revPBE predicts that tetragonal Na<sub>3</sub>SbS<sub>4</sub> (P-42<sub>1</sub>c) (remark: the highest polar mode's) has a frequency of the q = 0 transverse optical mode of 370 cm-1.

HSE06 hybrid DFT predicts that stibnite Sb<sub>2</sub>S<sub>3</sub> (Pnma) (remark: the highest polar mode's) has a frequency of the q = 0 transverse optical mode of 360 cm-1.

HSE06 hybrid DFT predicts that B1 KBr has a frequency of the q = 0 transverse optical mode of 105 cm-1. As measured, KBr (Fm-3m) has a zone-centre TO phonon of 114.8 cm⁻¹ (NaCl structure, hyper-Raman).

vdW-DF2 predicts that aluminum nitride (AlN) (F-43m) has a frequency of the q = 0 transverse optical mode of 621 cm-1. Experimentally, it has a zone-centre TO phonon of 655 cm⁻¹ (zincblende).

BLYP gives zinc blende AlP a frequency of the q = 0 transverse optical mode of 413 cm-1. In the lab, it shows a zone-centre TO phonon of 54.6 meV, or 440 cm⁻¹ (300 K).

r2SCAN+rVV10 gives CdSiP<sub>2</sub> (I-42d) (remark: the highest polar mode's) a frequency of the q = 0 transverse optical mode of 484 cm-1.

r2SCAN+D3 gives orthorhombic Cs<sub>2</sub>SO<sub>4</sub> (remark: the highest polar mode's) a frequency of the q = 0 transverse optical mode of 1136 cm-1.

rev-vdW-DF2 gives rock salt EuSe a frequency of the q = 0 transverse optical mode of 145 cm-1. Experimentally, it has a zone-centre TO phonon of 134 cm⁻¹ (cubic, 2 K, IR measurement).

r2SCAN+U gives BaMnO3 (P63mc) (remark: the highest polar mode's) a frequency of the q = 0 transverse optical mode of 611 cm-1.

HSE06 hybrid DFT gives cesium silver bismuth bromide (Cs<sub>2</sub>AgBiBr<sub>6</sub>) (Fm-3m) (remark: the highest polar mode's) a frequency of the q = 0 transverse optical mode of 129 cm-1.

revPBE+D3 gives FeSb<sub>2</sub>O<sub>4</sub> (P4<sub>2</sub>/mbc) (remark: D3 may have made this false; the highest polar mode's) a frequency of the q = 0 transverse optical mode of 667 cm-1.

DFT (PBE) gives B1 MnO (remark: the mean of the levels into which its lower symmetry splits it) a frequency of the q = 0 transverse optical mode of 141 cm-1. When it is measured, the zone-centre TO phonon is 268 cm⁻¹ (298 K, infrared absorption).

PBE0 gives orthorhombic Al<sub>2</sub>W<sub>3</sub>O<sub>12</sub> (remark: the highest polar mode's) a frequency of the q = 0 transverse optical mode of 1075 cm-1.

vdW-DF2 gives rock salt MgS (Fm-3m) a frequency of the q = 0 transverse optical mode of 186 cm-1. Experiment gives it a zone-centre TO phonon of 237 cm⁻¹ (NaCl type).

HSE06+D3 predicts that Cs2HfF6 (P-3m1) (remark: the highest polar mode's) has a frequency of the q = 0 transverse optical mode of 473 cm-1.

BLYP gives lead fluoride (PbF<sub>2</sub>) (Fm-3m) a frequency of the q = 0 transverse optical mode of 88.2 cm-1. As measured, it has a zone-centre TO phonon of 102 cm⁻¹ (fluorite, infrared-active F1u mode).

B3LYP predicts that delafossite CuGaO2 (R-3m) (remark: the highest polar mode's) has a frequency of the q = 0 transverse optical mode of 599 cm-1.

revPBE predicts that potassium niobium oxide (KNb<sub>3</sub>O<sub>8</sub>) (Cmcm) (remark: the highest polar mode's) has a frequency of the q = 0 transverse optical mode of 949 cm-1.

r2SCAN+D3 gives spinel HgCr<sub>2</sub>S<sub>4</sub> (remark: D3 may have made this false; the highest polar mode's) a frequency of the q = 0 transverse optical mode of 367 cm-1.

HSE06 hybrid DFT predicts that aluminum arsenide (AlAs) has a frequency of the q = 0 transverse optical mode of 361 cm-1. In the lab, it shows a zone-centre TO phonon of 360 cm⁻¹ (298 K).

r2SCAN0 gives wulfenite (PbMoO4) (I41/a) (remark: the highest polar mode's) a frequency of the q = 0 transverse optical mode of 794 cm-1.

MS2 predicts that zinc-blende ZnSe (F-43m) has a frequency of the q = 0 transverse optical mode of 206 cm-1. Experimentally, ZnSe (F-43m) has a zone-centre TO phonon of 205 cm⁻¹ (zincblende, single crystal, 300 K, Raman scattering).

HSE06 hybrid DFT predicts that indium antimonide (InSb) has a frequency of the q = 0 transverse optical mode of 177 cm-1. When InSb (F-43m) is measured, the zone-centre TO phonon is 22.9 meV (zinc blende, single crystal, 300 K).

revPBE gives monoclinic ZnWO<sub>4</sub> (remark: the highest polar mode's) a frequency of the q = 0 transverse optical mode of 818 cm-1.

revPBE+D3 predicts that xenotime-type ScPO<sub>4</sub> (remark: the highest polar mode's) has a frequency of the q = 0 transverse optical mode of 1043 cm-1.

r2SCAN meta-GGA gives Mg<sub>3</sub>Al<sub>2</sub>Si<sub>3</sub>O<sub>12</sub> garnet (remark: the highest polar mode's) a frequency of the q = 0 transverse optical mode of 979 cm-1.

PBE+U gives tetragonal SrMoO<sub>4</sub> (remark: the highest polar mode's) a frequency of the q = 0 transverse optical mode of 786 cm-1.

RPBE gives rock salt KF a frequency of the q = 0 transverse optical mode of 138 cm-1. In experiments on it, the zone-centre TO phonon is 190 cm⁻¹ (cubic).

r2SCAN0 predicts that YAG (Y3Al5O12) (Ia-3d) (remark: the highest polar mode's) has a frequency of the q = 0 transverse optical mode of 811 cm-1.

r2SCAN+D4 gives CaWO4 (I41/a) (remark: the highest polar mode's) a frequency of the q = 0 transverse optical mode of 794 cm-1.

PET-OMat, harmonic, on a structure that the potential relaxed and DFT didn't predicts that B1 PbTe (remark: negative for an imaginary frequency, though too near zero to be told from a real one) has a frequency of the q = 0 transverse optical mode of -7.58 cm-1. Experiment gives PbTe (Fm-3m) a zone-centre TO phonon of 32.2 cm⁻¹ (300 K).

HSE06 hybrid DFT predicts that RbClO<sub>3</sub> (R3m) (remark: the highest polar mode's) has a frequency of the q = 0 transverse optical mode of 1002 cm-1.